Simulation summary

rVV10 gives Ge₈H₂₆Al₂N₄ in P-1 a G_Hill of 5.44 GPa, a Hill Young's modulus EH of 13.66 GPa and a νH of 0.256.